DFT results

crystal & case & theory & remark & most stable defect charge state with the Fermi energy at the top of the germanium valence band [e] & q at EF = E_CBM of Ge [e] \\
\hline
Ge3≡Ge• center with its central Ge replaced by N near the interface between Al2O3 and Ge(001) & depth 0.5 Å in the Ge, lower (001) face against Al2O3, interface 2 & hybrid DFT (HSE06) & one site in one model; shallow levels aren't counted & 0.00 & -2 \\